We ran PBEsol ΔSCF on r2SCAN+rVV10 geometries on a surface Zn atom (bonded to O and 2 F, and to 2 F of the adsorbate; 2.7 Å below the adsorbate-free surface's top heavy atom) beside reacted WF6 (split into F5W (on O and Zn) and F (on Zn)) on fluorinated wurtzite-phase ZnO(10-10) carrying 11.9 F/nm² (surface coverage 0.75 nm⁻²) (remark: its lab check passed, but had no case like this; the surface is metastable, as it has a lower form; its calibration, in a metal, may not carry over; other products may be lower) and found that its BE(Zn 2p3/2) relative to E_vac of the surface prior to adsorption (single-line experimental calibration) is 1028.69 eV.